Calculated properties

InGaSbSe in P-3m1, orbitals: Ga In Sb Se
functional: r2SCAN+rVV10
computed monolayer Eg,dir − Eg: 0.00 eV
ionisation energy of a free-standing layer: 4.97 eV
work function difference ΔΦ between the two faces of a free-standing layer: 0.00 eV
computed band gap shift of the free-standing single layer relative to the bulk: 0.19 eV
isolated-layer net areal moment density m/A: 0 μB per nm²